Ba2SrTi3O9 (P-3m1) was studied in MACE-MPA-0+D3(BJ) (machine-learned potential), where its lowest optical phonon at the zone centre (negative if imaginary) equals -161.1 cm⁻¹. Within DFT-LDA, Al₂AsSb (P4/mmm) (pressurized to 4 GPa) is found to have a lowest optical phonon at the zone centre (negative if imaginary) of -50.25 cm⁻¹. Within PBE+D3(BJ), WMo₃Se₈ (P6̄m2) (+3% shear, axes [0001] and [112̄0]) is found to have a lowest optical phonon at the zone centre (negative if imaginary) of 15.88 cm⁻¹, a mean electronic relative permittivity of 14.03 and a long-wavelength refractive index (mean over directions) of 3.745. Ag₂BaSnS₄ (C2/m) was studied in PET-OMat-S (machine-learned potential), where its lowest optical phonon at the zone centre (negative if imaginary) equals 40.97 cm⁻¹.